PET-OMat-S (machine-learned potential) gives LaFe2Si (R-3m, rhombohedral) a c44 of 19.48 GPa, a Poisson's ratio (Voigt–Reuss–Hill average) of 0.314, a polycrystalline longitudinal sound velocity of 4.803 km s⁻¹, a polycrystalline shear wave velocity of 2.499 km s⁻¹ and a Debye temperature from elastic wave velocities of 315.0 K.
GGA-PBEsol gives a Si-on-P substitution (Si_P) in Na2ThP2 (P-3m1, trigonal) (1-in-18 replacement) a total spin magnetic moment of the cell of 1 Bohr magnetons and a highest spin moment of any atom of 0.319 Bohr magnetons.
r²SCAN predicts that the (100) face of Ag2CuInS4 (I-4, tetragonal) (14.0 Å thin film) has a mean nearest-neighbour (NN) spacing of 2.313 angstrom, a film thickness (nucleus to nucleus) of 14.72 angstrom and a shortest interatomic distance d_min of 2.073 angstrom.
rev-vdW-DF2 gives an In-on-Ti substitution (In_Ti) in Ti2GaN MAX phase (x_In = 25%) a density of states N(E) averaged over approximately EF ± 0.4 eV of 0.418 states/eV per atom.
GGA-PBEsol predicts that the (11-20) surface of Sr2LaRh (R3m) (10.4 Å film) has a calculated bandgap of 0.0 eV.
PET-OMat-S (machine-learned potential) gives Mo3Co5 (Cmmm, orthorhombic) an enthalpy of formation of 0.0 eV/atom.
r²SCAN+rVV10 predicts that a Re-on-Ti substitution (Re_Ti) in ramsdellite-type TiO2 (1-in-8 replacement) has a total spin magnetic moment of the cell of 3 Bohr magnetons and a highest spin moment of any atom of 1.530 Bohr magnetons.
HSE gives the (010) face of Ca2Pd2Ga (C2/c, monoclinic) (5.6 Å thin film) a workfunction of 3.1 eV.
GGA-PBEsol gives the (001) face of Ir2Ni (I4/mmm, tetragonal) (21.6 Å thin film) a calculated bandgap of 0.0 eV.
DFT-LDA predicts that the (110) surface of Ta2Ru (P4/mmm) (6.7 Å film) (remark: doubtful) has a density of states N(E) averaged over approximately EF ± 0.2 eV of 1.045 states/eV per atom.
HISS gives BaSr2FeSn2O9 (P-3m1, trigonal) a calculated bandgap of 0.0 eV.
WC predicts that a neutral Ag vacancy (V_Ag) in RhAg2In (P4/mmm, tetragonal) (32 atoms/cell) has a density of states N(E) averaged over approximately EF ± 0.4 eV of 0.309 states/eV per atom.
HSE predicts that the (111) face of vacancy-ordered double perovskite Rb2ZrCl6 (17.5 Å thin film) has an IP of 7.9 eV.
rVV10 gives TaMoS2Te2 (Pm, monoclinic) an enthalpy of formation of -0.6 eV/atom.
GGA-PBEsol gives a thin film exposing the (11-20) face of HfZrBiSb (ca. 10 Å thick, outermost bismuth exchanged for lead) a density of states N(E) averaged over approximately EF ± 0.2 eV of 0.716 states/eV per atom.
PBEsol+SOC gives MnIr5 (Cmmm, orthorhombic) a net magnetic moment μ of 0.3 μB per atom.